Q: What does DFT (PBEsol) give for the (10-10) facet of Sc2BiSe (R-3m, No. 166) (film 3.4 angstroms in thickness)?
A: The E_surf is 1.03 J/m2.

Task: estimate the WC result for the (110) facet of MgYAu2 (P4/mmm, No. 123) (film 7.2 angstroms in thickness) (remark: doubtful: it includes the strain energy of another functional's geometry).
Answer: E_surf 0.96 J/m2

Task: estimate the r2SCAN meta-GGA result for the (10-10) facet of Ti2Sn (P6_3/mmc, No. 194) (film 4.1 angstroms in thickness).
Answer: E_surf 1.77 J/m2

Task: estimate the r2SCAN meta-GGA result for the (001) facet of WSi (P4/nmm, No. 129) (film 11.2 angstroms in thickness).
Answer: E_surf 4.36 J/m2

Q: What does AM05 give for the (110) facet of SrCa2Al (P4mm, No. 99) (film 5.4 angstroms in thickness) (remark: doubtful: it includes the strain energy of another functional's geometry)?
A: The E_surf is 0.67 J/m2.

Q: What does DFT (PBEsol) give for the (100) facet of CrB-type LaGa (Cmcm, No. 63) (film 6.7 angstroms in thickness)?
A: The E_surf is 1.12 J/m2.

Q: What does r2SCAN meta-GGA give for the (100) facet of Ru3Rh (Imm2, No. 44) (film 8.1 angstroms in thickness)?
A: The E_surf is 3.43 J/m2.

Q: What does DFT (PBEsol) give for the (110) surface of Fr2TlAlF6 (Fm-3m) (9.6 Å film)?
A: The E_surf is 0.28 J/m2.